With vdW-DF2, we obtain for atomic H adsorbed on TiN(111), with a full layer of O in the places of the next N (surface coverage 1.08 /nm²) (remark: an idealized termination) a shortest bond length between an H atom of the adsorbate and an O atom of the surface of 0.97 angstrom.

Calculations on an atomic H adsorbate on a bare monoclinic HfO2(-111) slab (surface coverage 0.76 /nm²) with r2SCAN+rVV10 yield a shortest bond length between an H atom of the adsorbate and an O atom of the surface of 0.96 angstrom.

Calculations on HCl on OH/H-terminated AlN(10-10), one OH per top Al and one H per top N (coverage 1.08 per nm², reacted: split into Cl (unbound) and H (on O), 1 Cl-H bond opened) with r2SCAN+rVV10 (remark: the surface is metastable, as it has a lower form) yield a shortest bond length between an H atom of the adsorbate and an O atom of the surface of 1.05 angstrom and a shortest O-H···Cl hydrogen bond length, from surface H to acceptor Cl of 1.79 angstrom.